Ga₄P₂AsSb (No. 156) by GGA-PBE (remark: doubtful) -> shear modulus (Hill average) 27.04 GPa, Young's modulus (Hill average) 70.66 GPa, elastic constant C11 94.78 GPa, elastic constant C12 60.62 GPa, elastic constant C13 24.56 GPa, elastic constant C33 139.0 GPa
W2Ta (P-3m1), (10-10) surface, 3.9 Å film by GGA-PBE -> surface energy 3.29 J/m²
InTe (No. 187), 2D sheet, layer count 1 by optB86b-vdW -> electron affinity 4.01 eV
In3GaSe4 (Pm), sheet, 2 layers by PBE+D3(BJ) -> cleavage energy 0.31 J/m²
(010) SrZn₂Si₂ surface (No. 44), film thickness 6.6 Å by GGA-PBEsol -> work function 3.57 eV
TiNbCo₄ (No. 216) by RPBE -> density of states within about 0.4 eV of the Fermi level 1.451 states/eV per atom, spin polarisation near the Fermi level -9.29 %, largest spin moment on one atom 0.371 μB
PbBi₂ZrO₆ (No. 146), neutral Pb-on-Bi antisite (Pb(Bi)) (site 2 of 2), supercell size: 30 atoms, reference: pure elements by WC (remark: doubtful: it includes the strain energy of another functional's geometry) -> formation energy 0.62 eV
Sc₃Ga₂N₅ (No. 12) by GGA-PBEsol -> formation energy -1.28 eV per atom
(100) Tl₂ZnGeSe₄ surface (No. 121), film thickness 11.9 Å by HSE06@PBE -> ionization potential 5.94 eV
4H-ZnS (No. 186) by revPBE -> calculated widest gap near the Fermi level 2.689 eV, calculated gap between filled and empty levels 2.689 eV [measured: band gap = 3.85 eV (4H)]
TbAl4 (Imma) by GGA-PBEsol -> net magnetic moment 1.16 μB per atom
PtNi₃, (111)-cut slab, ~8 Å thick, outermost Pt replaced by Mn by GGA-PBE -> mean distance to the nearest neighbour 2.523 Å, height between the outermost atoms 6.386 Å, distance from a replaced site to the nearest atom of the rest of the film 2.588 Å
ZrTaC₂ (No. 123), neutral Zr vacancy (V(Zr)), supercell size: 32 atoms, reference: pure elements by LAK (remark: doubtful: it includes the strain energy of another functional's geometry) -> formation energy 5.97 eV
HfZrTi₂O₈ (No. 1) by r2SCANh -> calculated band gap 3.79 eV
(100) TiPtSiGe surface (No. 31), film thickness 5.4 Å by GGA-PBEsol -> work function 4.58 eV
CdInAlO₄ (No. 74), P on the O site (P(O)) (next to 1 Al, 1 Cd and 2 In), 1 of 16 replaced by PW91 (remark: doubtful: it includes the strain energy of another functional's geometry) -> substitution energy 5.94 eV
AlN (F-43m), (110) surface, 7.8 Å film by HSE03 -> ionization potential 6.17 eV [measured: AlN (P63mc): ionisation energy = 9.5 eV (air-exposed epitaxial film, unchanged after sputter and anneal, synchrotron ARUPS)]
Sb₂Se₃ (No. 62), 2D sheet, 4 monolayers by HSE06@PBE -> calculated band gap 1.23 eV [measured: bulk Sb2Se3 (orthorhombic, Pnma): band gap = 1.2 eV (0 K, approximate)]
GeSiO₄ (No. 82), B on the Si site (B(Si)), 1 of 5 replaced by GGA-PBE -> net spin moment of the cell 1 μB, largest spin moment on one atom 0.197 μB
(101̄0) wurtzite CdSe surface (No. 186), film thickness 3.7 Å by LDA -> calculated band gap 1.64 eV [measured: bulk CdSe (hexagonal, P63mc): band gap = 1.74 eV]
Ga2Al3P2As3 (Cm) by GFN1-xTB (tight binding) -> shear modulus (Hill average) 33.14 GPa, Young's modulus (Hill average) 85.08 GPa
InGa₂AlSb₂As₂ (No. 8) by LDA -> formation energy -0.21 eV per atom
1T-TiSe₂, 2D sheet, 3 monolayers by r2SCAN+D3(BJ) -> cleavage energy 0.43 J/m²
(112̄0) NiTeSe surface (No. 156), film thickness 7.4 Å by LDA -> density of states within about 0.2 eV of the Fermi level 0.634 states/eV per atom
CaCdBr₄, 2D sheet by HSE -> ionization potential 8.27 eV
Ga2NAs (R3m) by GGA-PBEsol -> density of states within about 0.4 eV of the Fermi level 0.138 states/eV per atom
(110) B2 FeRh surface, film thickness 8.5 Å by GGA-PBEsol -> work function 4.90 eV
MnFeTe₂ (No. 115), 2D sheet, layer count 1 by rev-vdW-DF2 -> calculated band gap 0.00 eV
AgCuIn₂S₄ (No. 82), neutral In vacancy (V(In)) (site 1 of 2), supercell size: 32 atoms, reference: pure elements by RPBE+D3 (remark: doubtful: it includes the strain energy of another functional's geometry) -> formation energy 3.57 eV
Y₂Sc₂InN₅ (No. 139), C on the N site (C(N)) (next to 1 In, 4 Sc and 1 Y), 20% C doping by rSCAN (remark: doubtful: the moment doesn't fit the electron count, so bands are partly filled on this k-mesh) -> net spin moment of the cell 0.755 μB, largest spin moment on one atom 0.191 μB
(101̄0) HfN surface (No. 194), film thickness 5.4 Å by GGA-PBE (remark: doubtful) -> work function 3.77 eV [measured: HfN (Fm-3m): work function = 3.7 eV]
K₆InAs₃ (No. 11) by PET-OMat-S (machine-learned potential) -> bulk modulus 12 GPa